[TASK] MnAl₄ (I4/m), (110)-oriented surface, 8.8 Å thick (remark: doubtful): work function Φ = 4.18 eV
[HISS+SOC] IrAsTe (P2₁/c): calculated VBM–CBM gap = 1.05 eV
[DFT (LDA)] ZrTi7C4 (Pm), neutral Ti vacancy (site 5 of 5), 36-atom cell, from the pure elements (remark: doubtful: it includes the strain energy of another functional's geometry): ΔEf = 4.94 eV
[DFT-PBEsol] ScZrCoSi2 (C2/m): softest optical mode frequency at q = 0 (negative if unstable) = 131.3 cm^-1
[MACE-MPA-0 (machine-learned potential)] MnFe₂Co₈Ni (Cmm2): E_f = 0.02 eV atom⁻¹
[PBEsol+DMFT] V₂W₅C₂N₅ (P3m1): maximum long-time d-shell magnetic moment in the paramagnetic phase = 0.111 μB, largest instantaneous d-shell magnetic moment = 1.715 μB
[HSE06+D3] Lu2CCl2 (R-3m), sheet, 1 layer: average electron effective mass = 0.34 m0
[GW (G₀W₀@HSE06)] YScAlInN₄ (P2/m): calculated maximum bandgap in the neighbourhood of the Fermi energy = 2.653 eV, calculated occupied-unoccupied gap = 2.653 eV
[DFT-r2SCAN] EuAu₂Ge₂ (Fmmm): electronic density of states near the Fermi level (within about 0.4 eV) = 1.240 states/eV per atom, spin polarization near EF = 76.91 %, maximum local spin moment = 6.459 μB
[DFT-r2SCAN] TiMnCoSn (F-43m), neutral Mn-on-Co antisite, 32-atom cell, from the pure elements (remark: doubtful: the cells may be in different spin or electronic states, so their differences needn't come from the stated change): ΔEf = 0.36 eV
[optB88-vdW] Ba₃Sr₃Mg₂ (Immm) (remark: doubtful: it includes the strain energy of another functional's geometry): E_f = 0.01 eV atom⁻¹
[DFT-r2SCAN] Sn₅SiGe₆ (P1), lead-on-tin substitution (Pb_{Sn}) (next to 3 Ge and 1 Sn), site fraction 1/10: ΔE_sub = 0.47 eV
[HISS] YBiO₄ (P2/c), (001)-oriented surface, 5.4 Å thick: electron affinity (EA) = 5.16 eV
[DFT-r2SCAN] Ti₂CoGa (P4/mmm), (110)-oriented surface, 9.8 Å thick: surface energy = 1.75 J m-2
[DFT-r2SCAN] Cs₂ScTlI₆ (R3̄), bromine-on-iodine substitution (Br_{I}), site fraction 1/18: lattice constant a = 8.827 Å, unit-cell edge length c = 20.75 Å, mean distance between the dopant and the closest atom = 2.622 Å, volume change per atom = -1.366 %
[PBE0] RbBrCl₂ (R3̄m), iodine-on-bromine substitution (I_{Br}), site fraction 1/12: calculated maximum bandgap in the neighbourhood of the Fermi energy = 4.176 eV, calculated occupied-unoccupied gap = 4.176 eV